formula & symmetry & theory & result \\
\hline
Ni6BiSb & Cmmm & MACE-MPA-0 (machine-learned potential) & VRH shear modulus G 48.20 GPa; Hill Young's modulus E$_H$ 130.2 GPa; highest zone-center phonon frequency of the computed cell 215.0 cm^-1; enthalpy of mixing ΔH$_{mix}$ from the I4/mmm end members Ni$_3$Sb and Ni$_3$Bi 0.652 meV per atom; VRH Poisson's ratio 0.350; polycrystalline longitudinal sound velocity 4.436 km/s \\
SnInAu & P6$_3$mc, No. 186 & PET-OMat-S (machine-learned potential) & VRH shear modulus G 7.45 GPa; Hill Young's modulus E$_H$ 21.22 GPa; elastic stiffness constant C$_{11}$ 61.88 GPa; elastic stiffness constant C$_{12}$ 50.03 GPa; elastic stiffness constant C$_{13}$ 42.42 GPa; elastic stiffness constant C$_{33}$ 45.67 GPa \\
CaRh2C2 & Fddd & MACE-MPA-0 (machine-learned potential) & VRH shear modulus G 43.76 GPa; Hill Young's modulus E$_H$ 118.8 GPa; VRH Poisson's ratio 0.357; polycrystalline longitudinal sound velocity 5.492 km/s; transverse wave speed c$_T$ in a polycrystalline solid 2.589 km/s; Debye temperature from elastic wave velocities 362.2 K \\
tetragonal zircon BiVO4 & I41/amd & r2SCAN meta-GGA & VRH shear modulus G 37.67 GPa; Hill Young's modulus E$_H$ 102.7 GPa; elastic stiffness constant C$_{11}$ 208.8 GPa; elastic stiffness constant C$_{12}$ 46.97 GPa; elastic stiffness constant C$_{13}$ 90.94 GPa; elastic stiffness constant C$_{33}$ 286.8 GPa \\
monoclinic Ge3SSeTe & Cm & PET-OMat-S (machine-learned potential) & VRH shear modulus G 18.49 GPa; Hill Young's modulus E$_H$ 46.54 GPa; VRH Poisson's ratio 0.258; polycrystalline longitudinal sound velocity 3.329 km/s; transverse wave speed c$_T$ in a polycrystalline solid 1.900 km/s; Debye temperature from elastic wave velocities 216.0 K \\
Zn$_2$Cd$_2$S$_3$Te & R3m, No. 160 & DFT (PBEsol) & VRH shear modulus G 18.24 GPa; Hill Young's modulus E$_H$ 49.58 GPa; elastic stiffness constant C$_{11}$ 85.60 GPa; elastic stiffness constant C$_{12}$ 42.84 GPa; elastic stiffness constant C$_{13}$ 40.07 GPa; elastic stiffness constant C$_{33}$ 114.0 GPa \\
Ga2AlPN2 & P3m1 & PET-OMat-S (machine-learned potential) & VRH shear modulus G 66.75 GPa; Hill Young's modulus E$_H$ 167.9 GPa; elastic stiffness constant C$_{11}$ 199.1 GPa; elastic stiffness constant C$_{12}$ 64.44 GPa; elastic stiffness constant C$_{13}$ 60.19 GPa; elastic stiffness constant C$_{33}$ 281.5 GPa \\
CaSrO$_2$ & R$\bar{3}$m, No. 166 & PET-OMat-S (machine-learned potential) & VRH shear modulus G 61.00 GPa; Hill Young's modulus E$_H$ 150.0 GPa; elastic stiffness constant C$_{11}$ 171.3 GPa; elastic stiffness constant C$_{12}$ 53.79 GPa; elastic stiffness constant C$_{13}$ 51.18 GPa; elastic stiffness constant C$_{33}$ 176.5 GPa \\
V$_2$TiCN$_2$ & Cm, No. 8 & SevenNet-l3i5 (machine-learned potential) & VRH shear modulus G 139.8 GPa; Hill Young's modulus E$_H$ 350.6 GPa; VRH Poisson's ratio 0.254; polycrystalline longitudinal sound velocity 8.645 km/s; transverse wave speed c$_T$ in a polycrystalline solid 4.963 km/s; Debye temperature from elastic wave velocities 781.7 K \\
WCrMo$_8$ & P$\bar{1}$, No. 2 & PET-OMat-S (machine-learned potential) & VRH shear modulus G 111.1 GPa; Hill Young's modulus E$_H$ 290.0 GPa; highest zone-center phonon frequency of the computed cell 258.6 cm^-1; enthalpy of mixing ΔH$_{mix}$ from the I4/m end members Mo$_4$Cr and Mo$_4$W 6.679 meV per atom; VRH Poisson's ratio 0.305; polycrystalline longitudinal sound velocity 6.057 km/s \\
Zn$_3$Cd$_3$S$_2$Te$_4$ & P3m1, No. 156 & Stillinger-Weber (force field) & VRH shear modulus G 23.99 GPa; Hill Young's modulus E$_H$ 62.83 GPa; elastic stiffness constant C$_{11}$ 85.11 GPa; elastic stiffness constant C$_{12}$ 39.93 GPa; elastic stiffness constant C$_{13}$ 36.90 GPa; elastic stiffness constant C$_{33}$ 96.85 GPa \\
Pt$_5$Mn & Cmmm, No. 65 & SevenNet-0 (machine-learned potential) & VRH shear modulus G 33.98 GPa; Hill Young's modulus E$_H$ 96.58 GPa; VRH Poisson's ratio 0.421; polycrystalline longitudinal sound velocity 3.650 km/s; transverse wave speed c$_T$ in a polycrystalline solid 1.348 km/s; Debye temperature from elastic wave velocities 183.8 K \\